WCo2Zn (P4/mmm, #123), (001)-plane biaxial strain: -2.4%, cell clamped out of plane | r²SCAN | mean distance to the nearest neighbour 2.470 Å | shortest distance from Zn to its first shell of neighbours 2.443 Å | longest distance from Zn to its first shell of neighbours 2.637 Å
monoclinic Ba2BiTaO6, (010)-plane biaxial strain: +3%, cell clamped out of plane | HSE | mean distance to the nearest neighbour 2.212 Å | shortest distance from Ba to its first shell of neighbours 2.818 Å | longest distance from Ba to its first shell of neighbours 2.953 Å
MgTaBi (P4/nmm, #129), at the lattice parameters of MgHfBi | r²SCAN | mean distance to the nearest neighbour 3.070 Å | mean distance from the Ta site to its 12 nearest neighbours 3.072 Å
TiNb2Al (P42/mmc), on the lattice of TiNb2Sn | r²SCAN | mean distance to the nearest neighbour 2.687 Å | mean distance from the Al site to its 12 nearest neighbours 2.953 Å
ZrCrGe (I4/mmm, #139), at the lattice parameters of ZrVGe | r²SCAN | mean distance to the nearest neighbour 2.634 Å | mean distance from the Cr site to its 8 nearest neighbours 2.610 Å
PtAsS (P213), on the lattice of PtSbS | r²SCAN | mean distance to the nearest neighbour 2.422 Å | mean distance from the As site to its 4 nearest neighbours 2.516 Å
Zr6RuSi2 (P-62m, #189), at the lattice parameters of Zr6RuGa2 | r²SCAN | mean distance to the nearest neighbour 2.805 Å | mean distance from the Si site to its 9 nearest neighbours 2.939 Å
Fr2ZnCdAs2 (P-6m2), +1.5% biaxial strain in the (0001) plane, other dimensions held | r²SCAN | mean distance to the nearest neighbour 3.053 Å | shortest distance from Fr to its first shell of neighbours 3.952 Å | longest distance from Fr to its first shell of neighbours 4.508 Å
MnRhSi2 (P2_1, #4), at the lattice parameters of MnCoSi2 | GGA-PBEsol | mean distance to the nearest neighbour 2.263 Å | mean distance from the Rh site to its 13 nearest neighbours 2.544 Å
CaTiF5 (C2/m), on the lattice of CaCrF5 | r²SCAN | mean distance to the nearest neighbour 1.967 Å | mean distance from the Ti site to its 6 nearest neighbours 1.934 Å
WMn2AlB4 (Pmmm, #47), at the lattice parameters of CrMn2AlB4 | r²SCAN | mean distance to the nearest neighbour 1.927 Å | mean distance from the W site to its 12 nearest neighbours 2.279 Å
ordered BaNi2In1.5Ga0.5 (P-4m2, #115), at the lattice parameters of Ba2Pt4In3Ga | GGA-PBEsol | mean distance to the nearest neighbour 2.793 Å | mean distance from the Ni site to its first shell of neighbours 2.658 Å
Pt8Cu (I4/mmm), on the lattice of Rh8Cu | r²SCAN | mean distance to the nearest neighbour 2.627 Å | mean distance from the Pt site to its 12 nearest neighbours 2.681 Å
ordered Sn0.5Si2.5N4 (Pm, #6), applied [010]–[001] shear of +6.75% | HSE | mean distance to the nearest neighbour 1.744 Å | shortest distance from Sn to its first shell of neighbours 1.924 Å | longest distance from Sn to its first shell of neighbours 1.997 Å
Ir3Pt4 (Imm2, #44), at the lattice parameters of Ir3Co4 | r²SCAN | mean distance to the nearest neighbour 2.578 Å | mean distance from the Pt site to its 12 nearest neighbours 2.609 Å
YFe4Cu3O12 (Im-3), spins up-up-down-down | GGA-PBEsol | mean distance to the nearest neighbour 1.918 Å
Cl (C2/m, #12) | r2SCAN+D3(BJ) | mean distance to the nearest neighbour 1.998 Å | lattice constant a 6.566 Å | lattice constant b 3.866 Å | lattice constant c 4.928 Å | mean distance from the Cl site to its first shell of neighbours 1.998 Å
Hf4BO3 (Pm-3m, #221), at the lattice parameters of Hf4BN3 | r²SCAN | mean distance to the nearest neighbour 2.291 Å | mean distance from the O site to its 6 nearest neighbours 2.291 Å
HfO2, isolated sheet | GGA-PBEsol (remark: doubtful) | mean distance to the nearest neighbour 2.085 Å | mean distance from the Hf site to its 6 nearest neighbours 2.085 Å
Ir2Co3AgNi2Al8 (Amm2, #38), at the lattice parameters of Ir2AgPt3Ni2Al8 | r²SCAN | mean distance to the nearest neighbour 2.585 Å | mean distance from the Co site to its first shell of neighbours 2.751 Å
AuNCO (R-3, #148), at the lattice parameters of AgNCO | r2SCAN+D3(BJ) | mean distance to the nearest neighbour 1.411 Å | mean distance from the Au site to its 2 nearest neighbours 2.062 Å
brookite TiO2, applied [010]–[001] shear of +2.25% | r²SCAN | mean distance to the nearest neighbour 1.889 Å | shortest distance from O to its first shell of neighbours 1.870 Å | longest distance from O to its first shell of neighbours 2.087 Å
CoRh4 (I4/m), on the lattice of IrRh4 | r²SCAN | mean distance to the nearest neighbour 2.667 Å | mean distance from the Co site to its 12 nearest neighbours 2.686 Å
Co3NiGa2 (P-3m1, #164), at the lattice parameters of Rh3NiGa2 | r²SCAN | mean distance to the nearest neighbour 2.513 Å | mean distance from the Co site to its 14 nearest neighbours 2.748 Å